{"formula": "YZrSb", "sg": "I4/mmm", "xc": "r2SCAN, from the optical spectrum", "plasma frequency ω_p of the free electrons [eV]": 3.32}
{"formula": "orthorhombic corrosive sublimate", "sg": "Pnma, no. 62", "xc": "optB86b-vdW", "net magnetic moment μ [μB per atom]": 0.00}
{"formula": "monoclinic CaTeBrF", "sg": "P21/m, no. 11", "xc": "r2SCAN+rVV10, from the optical spectrum", "plasma frequency ω_p of the free electrons [eV]": 2.42}
{"formula": "orthorhombic Rb2PtSe2", "sg": "Immm, no. 71", "case": "temperature: 300, bands: hse06, carriers: holes, doping: 19", "xc": "strained cells' stresses (r2SCAN+rVV10)", "longitudinal modulus used as AMSET input [GPa]": 58}
{"formula": "triclinic Ba2N3", "sg": "P-1, no. 2", "xc": "r2SCAN+rVV10", "remark": "the magnetic order is undecided", "highest magnetic moment on any atom [Bohr magnetons]": 0.04, "net magnetization [T]": 0.05, "absolute spin polarisation at the Fermi level [%]": 8}
{"formula": "Pt2PbSb", "sg": "P-6m2", "xc": "r²SCAN", "solar absorptivity of a planar surface [%]": 31, "localized surface plasmon resonance quality factor −ε_1/ε_2 at 633 nm": 0.92, "R at 633 nm [%]": 73, "luminous transmittance in daylight (10 nm film) [%]": 25}
{"formula": "rhombohedral LaYAu4Tl2", "sg": "R-3m, no. 166", "xc": "r²SCAN", "calculated electronic band gap [eV]": 0.00}
{"formula": "YC", "sg": "C2/m", "xc": "r2SCAN+rVV10", "theoretical density [g/cm3]": 4.30, "energy relative to competing phases [meV atom⁻¹]": 90, "cohesive energy (E_coh) [eV per atom]": 6.41, "total DOS at the Fermi energy [per eV per atom]": 0.40}
{"formula": "trigonal K2Rh3S6", "sg": "P-31m, no. 162", "xc": "r²SCAN", "net magnetic moment μ [μB per atom]": 0.00}
{"formula": "tetragonal CuZn2GaTe4", "sg": "P-42m, no. 111", "xc": "HSE06", "calculated direct band gap [eV]": 1.17, "theoretical density [g/cm3]": 5.68}
{"formula": "ThSb", "sg": "Fm-3m", "xc": "r²SCAN", "theoretical density [g/cm3]": 9.07, "energy relative to competing phases [meV atom⁻¹]": -66, "cohesive energy (E_coh) [eV per atom]": 5.34, "total DOS at the Fermi energy [per eV per atom]": 0.74}
{"formula": "orthorhombic VMo2NiB3", "sg": "Cmcm, no. 63", "xc": "r2SCAN+rVV10", "volume [A^3/atom]": 9.8}
{"formula": "orthorhombic LaCr2B6", "sg": "Immm, no. 71", "xc": "r²SCAN", "theoretical density [g/cm3]": 5.88, "total DOS at the Fermi energy [per eV per atom]": 0.39}
{"formula": "rhombohedral Cu3TaTeSe3", "sg": "R3m, no. 160", "xc": "r2SCAN+rVV10", "theoretical density [g/cm3]": 6.63, "energy relative to competing phases [meV atom⁻¹]": -1, "cohesive energy (E_coh) [eV per atom]": 4.42}
{"formula": "orthorhombic ZnGaSnP3", "sg": "C2221, no. 20", "xc": "r²SCAN", "CBM effective mass [mₑ]": 0.18}
{"formula": "rhombohedral FrLaO2", "sg": "R-3m, no. 166", "xc": "r²SCAN", "net magnetic moment μ [μB per atom]": 0.00}